Computed values

HSE06 hybrid DFT run on Fe4Pd4Ni in I4/mmm finished: net magnetization = 1.66 Bohr magnetons per atom
r2SCAN meta-GGA run on MnPd₁₄Cu in P4/mmm, neutral Cu-on-Pd antisite (site 1 of 5), periodic cell with 32 atoms finished: DOS near EF (about ±0.4 eV) = 1.096 states/eV per atom, DOS spin polarization near EF = -14.84 %, total spin moment per cell = 15.69 μB, maximum atom-resolved spin moment = 4.263 μB
r2SCAN meta-GGA run on ZrSeTe, free-standing 2D crystal finished: a = 3.926 Å, cell length b = 6.784 Å, vertical height h between the lowest and highest atoms = 3.602 Å
HISS run on CaAg₂ZnF₈ in C2/m, neutral interstitial Cu, periodic cell with 24 atoms finished: total spin moment per cell = 3 μB, maximum atom-resolved spin moment = 0.847 μB
DFT (PBEsol) run on MgTiZn₂ in Fm3̄m finished: frequency of the lowest Γ-point optical mode (negative values denote imaginary frequencies) = 140.3 1/cm
HSE06 hybrid DFT run on RuBiSb in P2₁/c, (100) face, 11.4-Å-thick slab finished: E_vac − EF = 4.60 eV
optB88-vdW run on SrPd2Sb2 in P4/nmm, (100) surface, 13.9 Å film finished: E_vac − EF = 4.09 eV
HSE06 hybrid DFT run on TiCoGe, (10-10) film, about 10 Å thick (on the ordered crystal's own axes), with Ni for the outermost Co finished: E_vac − EF = 4.96 eV
DFT (PBEsol) run on BaThP2O8 in C2/c, neutral O vacancy (site 3 of 4), 48-atom cell, from the pure elements (remark: doubtful: the cell isn't fully relaxed) finished: defect formation energy = 4.74 eV
DFT (PBEsol) run on CaLa₂CoBi in P2/m, substitutional Sr impurity at the La site, 1/12 substitution finished: DOS near EF (about ±0.4 eV) = 0.605 states/eV per atom
HSEsol run on VPtGa in I4mm, (110) face, 7.8-Å-thick slab finished: E_vac − EF = 4.48 eV
DFT-LDA run on CuNi₃Sn₂Sb in Cm, neutral Cu monovacancy, periodic cell with 35 atoms finished: DOS near EF (about ±0.4 eV) = 0.495 states/eV per atom
r2SCAN meta-GGA run on GaAlNAs in P222₁, (110) face, 7.1-Å-thick slab finished: electron affinity (EA) = 4.10 eV
TM run on CsPbTlCl₆ in P312, (112̄0) face, 14.4-Å-thick slab finished: ionization potential = 6.86 eV
r²SCAN+rVV10 run on HfZrPtSe₆ in P3m1 finished: a = 3.745 Å, lattice parameter c = 17.86 Å
HSE06+D3(BJ) run on ZrTeSe4 in C2/m, neutral Zr vacancy, 36-atom cell, from the pure elements (remark: doubtful: it includes the strain energy of another functional's geometry) finished: defect formation energy = 6.96 eV